DFT results

Calculations on a single Zr adatom on the Pt(100) surface with r2SCAN+rVV10 yield a d(ad–Pt), shortest, most stable site of 2.54 angstrom, a zad − z_top(clean) at the lowest-energy site of 1.68 angstrom, a net atomic charge from Bader analysis at the most stable site of 1.70 e and an adatom local spin magnetic moment, magnitude, by Hirshfeld analysis at the energetically most favorable site of 0.00 μ_B.